Calculations on the reaction [C2H3N3]* + Ru(tmm)(CO)3 → [C2H3N3]Ru(tmm)(CO)2* + CO (Ru(tmm)(CO)3 = tricarbonyl(trimethylenemethane)ruthenium) at a full inhibitor layer of 1,2,4-triazole (bound by triazole → C2H3N3*; 3.8 per nm²), less one molecule per cell, on bare Ru(0001) (1.57 nm² cell) with r2SCAN+rVV10 yield a reacting Ru-N distance at the transition state of 2.72 angstrom and a reacting Ru-C distance at the transition state of 2.16 angstrom.